Q: What does r²SCAN give for Al2In2NPAs2 in Amm2?
A: The formation energy per atom is -0.43 eV atom⁻¹.